Simulation summary

Within rev-vdW-DF2, SiF₃CH₃ adsorbed on the Ni/Si termination of NiSi(111) (remark: this method missed its lab check) is found to have an adsorption energy E_ads (negative = bound) of -0.31 eV and a ΔE_form (ref. CH₄(g), SiH₄(g), HF(g), H₂(g)) of -4.17 eV. Within r2SCAN+rVV10, SiCl₄ adsorption on fluorinated bixbyite In₂O₃(111), F coverage 10.1 nm⁻² (adsorbed as the whole molecule, 0.56 per square nanometre) (remark: not checked against measurements; one of several forms of this termination; at best metastable, as a reacted form is lower in r2SCAN+rVV10; a bond of the surface opens) is found to have an adsorption energy (negative if bound) of -0.72 eV. Within RPBE//rev-vdW-DF2, cyclo[C(CHCH3)CHCHCHCH] adsorbed on Ir(111) precovered with 5.8 O per nm² (1.03 nm² cell) (remark: the same calculation in rev-vdW-DF2 missed its lab check on clean surfaces) is found to have an adsorption energy E_ads (negative = bound) of -0.95 eV and an adsorption energy difference from the bare surface (positive if weaker) of 0.72 eV. Within r2SCAN+rVV10, H₂O on the AlN(101̄0) surface, terminated by F on the outermost Al and H on the outermost N, one per atom (adsorbed as the whole molecule, 1.08 per square nanometre) (remark: not checked against measurements) is found to have an adsorption energy (negative if bound) of -0.69 eV. Within RPBE-D3//r2SCAN+rVV10, Ru(EtCp)2 adsorbed on β-Si3N4(0001) with 6.0 NH2 and 6.0 NH per nm² (adsorbed as the whole molecule, 0.67 per square nanometre) (remark: not checked against measurements) is found to have an adsorption energy (negative if bound) of -0.80 eV. Within RPBE-D3//r2SCAN+rVV10, SiMe3(NHSiMe3) adsorbed on bare α-Al2O3(0001) (adsorbed as the whole molecule, 0.73 per square nanometre) (remark: not checked against measurements) is found to have an adsorption energy (negative if bound) of -1.90 eV. Within RPBE-D3//r2SCAN+rVV10, O3 adsorbed on Si0.5Ge0.5(100)-(2×1), with one H on each dimer atom (coverage 0.82 per nm², intact) (remark: not checked against measurements; one random arrangement of the alloy; at best metastable, as a reacted form is lower in r2SCAN+rVV10; a bond of the surface opens) is found to have an adsorption energy (negative if bound) of -2.45 eV. Within r2SCAN+rVV10//rev-vdW-DF2, MoCl₄ on Mo/N-terminated β-Mo₂N(001) (remark: the same calculation in rev-vdW-DF2 missed its lab check; may include the slab's own magnetism) is found to have an adsorption energy E_ads (negative = bound) of -6.46 eV and a formation energy w.r.t. Mo(s) + HCl(g) + H₂(g) of -7.29 eV. Within RPBE//rev-vdW-DF2, SiHF₃ on Mo(321) (remark: the same calculation in rev-vdW-DF2 missed its lab check; some starts fell apart, so it may be short-lived) is found to have an adsorption energy E_ads (negative = bound) of 0.14 eV and a reaction energy to form it from the gases HF, SiH₄ and H₂ of -3.38 eV. Within rev-vdW-DF2//r2SCAN+rVV10, NH₂ on hydroxylated monoclinic HfO₂(001) with 7.6 bridging OH per nm² (adsorbed as the whole molecule, 0.95 per square nanometre) (remark: not checked against measurements) is found to have an adsorption energy (negative if bound) of -1.03 eV. N₂O(ads) on CO-precovered Ru(0001) with a CO areal density of 7.9 × 10^14 cm⁻² (lateral cell area: 1.02 nm²) was studied in optB88-vdW//rev-vdW-DF2 (remark: the same calculation in rev-vdW-DF2 missed its lab check on clean surfaces), where its adsorption energy E_ads (negative = bound) equals -0.78 eV. BuPO3H2 adsorbed on amorphous SiO2 with 4.1 OH per nm² (adsorbed as the whole molecule, 0.69 per square nanometre) was studied in r2SCAN+rVV10 (remark: this method missed its lab check; one small patch, and a learned potential made the glass; the surface is metastable, as it has a lower form), where its adsorption energy (negative if bound) equals -1.60 eV. Ni(Me-amd)2 adsorbed on Ni-terminated δ-Ni2Si(100) (axes b < a < c) precovered with 6.4 CH3 per nm² (1.57 nm² cell, Me-amd: N,N'-dimethylacetamidinate) was studied in r2SCAN+rVV10//rev-vdW-DF2 (remark: the same calculation in rev-vdW-DF2 missed its lab check on clean surfaces; the surface itself rearranges; the layer rearranges into a higher form than its reference, and a lower one may exist), where its adsorption energy E_ads (negative = bound) equals -1.98 eV and its adsorption energy difference from the bare surface (positive if weaker) equals 2.64 eV. octafluorocyclobutane adsorbed on bare C54-TiSi2(001) (adsorbed as the whole molecule, 0.64 per square nanometre) was studied in rev-vdW-DF2 (remark: not checked against measurements; the thin slab distorts; the surface is metastable, as it has a lower form; at best metastable, as a reacted form is lower in r2SCAN+rVV10), where its adsorption energy (negative if bound) equals -0.37 eV. SiI₄ adsorbed on tetragonal MoSi₂(110) with mixed Mo/Si termination was studied in r2SCAN+rVV10//rev-vdW-DF2 (remark: the same calculation in rev-vdW-DF2 missed its lab check), where its adsorption energy E_ads (negative = bound) equals -3.08 eV and its reaction energy to form it from the gases HI, SiH₄ and H₂ equals -5.84 eV. Within r2SCAN+rVV10//rev-vdW-DF2, BCl₃ on Cu(111) (remark: the same calculation in rev-vdW-DF2 missed its lab check) is found to have an adsorption energy E_ads (negative = bound) of -0.80 eV and a reaction energy to form it from the gases HCl, BH₃ and H₂ of -3.22 eV. BCl₃ adsorbed on Si(111) with monolayer CH₃ termination of the top Si atoms (adsorbed as the whole molecule, 0.87 per square nanometre) was studied in ωB97M-V//r2SCAN+rVV10 (remark: not checked against measurements), where its adsorption energy (negative if bound) equals -0.34 eV. SiCl₂ surface species on a NiSi₂(111) slab with silicon termination was studied in RPBE//rev-vdW-DF2 (remark: the same calculation in rev-vdW-DF2 missed its lab check), where its adsorption energy E_ads (negative = bound) equals -1.18 eV and its reaction energy to form it from the gases HCl, SiH₄ and H₂ equals -1.27 eV. Within RPBE//rev-vdW-DF2, AlCl₂F adsorbed on Al-terminated γ-TiAl(110) (remark: the same calculation in rev-vdW-DF2 missed its lab check) is found to have an adsorption energy E_ads (negative = bound) of -1.40 eV and a formation energy relative to Al(s), HCl(g), HF(g) and H₂(g) of -4.50 eV. Within optB88-vdW//rev-vdW-DF2, AlH(CH₃)₂ adsorbed on the Al/Ir termination of IrAl(110) (remark: the same calculation in rev-vdW-DF2 missed its lab check; a bond is so stretched that an adsorbate may be little more than its pieces) is found to have an adsorption energy E_ads (negative = bound) of -2.78 eV and a formation energy w.r.t. Al(s) + CH₄(g) + H₂(g) of -1.17 eV. Within HSE06-D3//r2SCAN+rVV10, SiH2(NHtBu)2 adsorbed on bare Ge(100), with buckled dimers (p(2×2)) (coverage 0.39 per nm², intact) (remark: the same calculation in r2SCAN+rVV10 missed its lab check) is found to have an adsorption energy (negative if bound) of -1.58 eV. Within HSE06-D3//r2SCAN+rVV10, OH adsorbed on fluorinated β-Ga₂O₃(010) with 2.9 terminal and 8.7 bridging F per nm² (adsorbed as the whole molecule, 0.73 per square nanometre) (remark: not checked against measurements; the surface is metastable, as it has a lower form) is found to have an adsorption energy (negative if bound) of -1.27 eV. Cl₂ on bare tetragonal rutile TiO₂(110) (adsorbed as the whole molecule, 0.87 per square nanometre) was studied in RPBE-D3//r2SCAN+rVV10 (remark: not checked against measurements; depends on the slab's thickness), where its adsorption energy (negative if bound) equals -0.36 eV. Within ωB97M-V//r2SCAN+rVV10, CF₂ on unpassivated InP(110) (adsorbed as the whole molecule, 0.68 per square nanometre) (remark: the same calculation in r2SCAN+rVV10 missed its lab check; a bond of the surface opens) is found to have an adsorption energy (negative if bound) of -1.11 eV.